First-principles data

According to r2SCAN meta-GGA, tetragonal Ba2MgAg4Ga3 [P-4m2] has an interband part of Im ε(ω) at a photon energy of 3 eV of 6.1 and an interband part of Im ε(ω) at a photon energy of 5 eV of 4.5. At the r2SCAN meta-GGA level, monoclinic Pd5Cu7 [C2/m] shows an interband part of Im ε(ω) at a photon energy of 0.5 eV of 51, an interband part of Im ε(ω) at a photon energy of 0.75 eV of 31, an interband part of Im ε(ω) at a photon energy of 1 eV of 31, an interband part of Im ε(ω) at a photon energy of 1.25 eV of 28, an interband part of Im ε(ω) at a photon energy of 1.5 eV of 23 and an interband part of Im ε(ω) at a photon energy of 2 eV of 16. According to r2SCAN meta-GGA, tetragonal Zr4AlSi [I422] has an interband part of Im ε(ω) at a photon energy of 0.5 eV of 69, an interband part of Im ε(ω) at a photon energy of 0.75 eV of 42, an interband part of Im ε(ω) at a photon energy of 1 eV of 33, an interband part of Im ε(ω) at a photon energy of 1.25 eV of 23, an interband part of Im ε(ω) at a photon energy of 1.5 eV of 19 and an interband part of Im ε(ω) at a photon energy of 2 eV of 17. According to r²SCAN+rVV10, rhombohedral La2PtSe [R-3m] has an interband part of Im ε(ω) at a photon energy of 3 eV of 4.1 and an interband part of Im ε(ω) at a photon energy of 5 eV of 7.9. According to r2SCAN meta-GGA, tetragonal Cu2CdMnS4 [I-42m] has an interband part of Im ε(ω) at a photon energy of 3 eV of 4.5 and an interband part of Im ε(ω) at a photon energy of 5 eV of 3.0. At the r2SCAN meta-GGA level, hexagonal AlHf4N2S [P-6m2] shows an interband part of Im ε(ω) at a photon energy of 3 eV of 14 and an interband part of Im ε(ω) at a photon energy of 5 eV of 6.7. At the r2SCAN meta-GGA level, Sc5In2Si2 [Cmce] shows an interband part of Im ε(ω) at a photon energy of 3 eV of 11 and an interband part of Im ε(ω) at a photon energy of 5 eV of 9.2. At the r2SCAN meta-GGA level, tetragonal Zr2Pd9Sn [P4/mmm] shows an interband part of Im ε(ω) at a photon energy of 3 eV of 16 and an interband part of Im ε(ω) at a photon energy of 5 eV of 8.1. According to r2SCAN meta-GGA, HfTiMoRh [P4mm] has an interband part of Im ε(ω) at a photon energy of 0.5 eV of 81, an interband part of Im ε(ω) at a photon energy of 0.75 eV of 65, an interband part of Im ε(ω) at a photon energy of 1 eV of 51, an interband part of Im ε(ω) at a photon energy of 1.25 eV of 36, an interband part of Im ε(ω) at a photon energy of 1.5 eV of 29 and an interband part of Im ε(ω) at a photon energy of 2 eV of 24. At the r2SCAN meta-GGA level, Sr3Pt2Ge2 [Immm] shows an interband part of Im ε(ω) at a photon energy of 0.5 eV of 52, an interband part of Im ε(ω) at a photon energy of 0.75 eV of 37, an interband part of Im ε(ω) at a photon energy of 1 eV of 28, an interband part of Im ε(ω) at a photon energy of 1.25 eV of 26, an interband part of Im ε(ω) at a photon energy of 1.5 eV of 16 and an interband part of Im ε(ω) at a photon energy of 2 eV of 14. At the r2SCAN meta-GGA level, V3Zn2N [P4132] shows an interband part of Im ε(ω) at a photon energy of 3 eV of 16 and an interband part of Im ε(ω) at a photon energy of 5 eV of 11. At the r2SCAN meta-GGA level, orthorhombic La5IrIn2 [Pbam] shows an interband part of Im ε(ω) at a photon energy of 3 eV of 8.7 and an interband part of Im ε(ω) at a photon energy of 5 eV of 6.7. According to r2SCAN meta-GGA, tetragonal Au2HfGa [I4/mmm] has an interband part of Im ε(ω) at a photon energy of 0.5 eV of 28, an interband part of Im ε(ω) at a photon energy of 0.75 eV of 31, an interband part of Im ε(ω) at a photon energy of 1 eV of 39, an interband part of Im ε(ω) at a photon energy of 1.25 eV of 40, an interband part of Im ε(ω) at a photon energy of 1.5 eV of 32 and an interband part of Im ε(ω) at a photon energy of 2 eV of 21. According to r2SCAN meta-GGA, tetragonal MgNi2IrB [P4/mmm] has an interband part of Im ε(ω) at a photon energy of 0.5 eV of 35, an interband part of Im ε(ω) at a photon energy of 0.75 eV of 53, an interband part of Im ε(ω) at a photon energy of 1 eV of 54, an interband part of Im ε(ω) at a photon energy of 1.25 eV of 40, an interband part of Im ε(ω) at a photon energy of 1.5 eV of 32 and an interband part of Im ε(ω) at a photon energy of 2 eV of 20. At the r2SCAN meta-GGA level, orthorhombic Sr3Cu2Si3 [Cmcm] shows an interband part of Im ε(ω) at a photon energy of 3 eV of 8.6 and an interband part of Im ε(ω) at a photon energy of 5 eV of 6.0. At the r2SCAN meta-GGA level, trigonal LiCaPt2Si2 [P-3m1] shows an interband part of Im ε(ω) at a photon energy of 0.5 eV of 17, an interband part of Im ε(ω) at a photon energy of 0.75 eV of 25, an interband part of Im ε(ω) at a photon energy of 1 eV of 16, an interband part of Im ε(ω) at a photon energy of 1.25 eV of 13, an interband part of Im ε(ω) at a photon energy of 1.5 eV of 11 and an interband part of Im ε(ω) at a photon energy of 2 eV of 9.4. At the r2SCAN meta-GGA level, tetragonal ScCu2Ge2 [I4/mmm] shows an interband part of Im ε(ω) at a photon energy of 3 eV of 11 and an interband part of Im ε(ω) at a photon energy of 5 eV of 9.2. According to r2SCAN meta-GGA, orthorhombic Ba3InAlSi2 [Imm2] has an interband part of Im ε(ω) at a photon energy of 0.5 eV of 7.6, an interband part of Im ε(ω) at a photon energy of 0.75 eV of 7.0, an interband part of Im ε(ω) at a photon energy of 1 eV of 11, an interband part of Im ε(ω) at a photon energy of 1.25 eV of 11, an interband part of Im ε(ω) at a photon energy of 1.5 eV of 11 and an interband part of Im ε(ω) at a photon energy of 2 eV of 12. At the r2SCAN meta-GGA level, tetragonal Ni6In2N [P4/mmm] shows an interband part of Im ε(ω) at a photon energy of 3 eV of 12 and an interband part of Im ε(ω) at a photon energy of 5 eV of 9.3. At the r2SCAN meta-GGA level, tetragonal Y5PdAu4 [P4/mmm] shows an interband part of Im ε(ω) at a photon energy of 0.5 eV of 72, an interband part of Im ε(ω) at a photon energy of 0.75 eV of 39, an interband part of Im ε(ω) at a photon energy of 1 eV of 22, an interband part of Im ε(ω) at a photon energy of 1.25 eV of 12, an interband part of Im ε(ω) at a photon energy of 1.5 eV of 6.0 and an interband part of Im ε(ω) at a photon energy of 2 eV of 4.4. At the r2SCAN meta-GGA level, hexagonal Zr4GaAlC2 [P-6m2] shows an interband part of Im ε(ω) at a photon energy of 3 eV of 13 and an interband part of Im ε(ω) at a photon energy of 5 eV of 10. At the r2SCAN meta-GGA level, tetragonal MgPt2Zn2 [P4/mbm] shows an interband part of Im ε(ω) at a photon energy of 0.5 eV of 37, an interband part of Im ε(ω) at a photon energy of 0.75 eV of 47, an interband part of Im ε(ω) at a photon energy of 1 eV of 26, an interband part of Im ε(ω) at a photon energy of 1.25 eV of 30, an interband part of Im ε(ω) at a photon energy of 1.5 eV of 24 and an interband part of Im ε(ω) at a photon energy of 2 eV of 13. According to r2SCAN meta-GGA, tetragonal Ba2Au3SnGe4 [P-4m2] has an interband part of Im ε(ω) at a photon energy of 3 eV of 14 and an interband part of Im ε(ω) at a photon energy of 5 eV of 5.9. According to r2SCAN meta-GGA, tetragonal CaMnCoGe2 [I-4m2] has an interband part of Im ε(ω) at a photon energy of 0.5 eV of 19, an interband part of Im ε(ω) at a photon energy of 0.75 eV of 17, an interband part of Im ε(ω) at a photon energy of 1 eV of 18, an interband part of Im ε(ω) at a photon energy of 1.25 eV of 17, an interband part of Im ε(ω) at a photon energy of 1.5 eV of 20 and an interband part of Im ε(ω) at a photon energy of 2 eV of 17.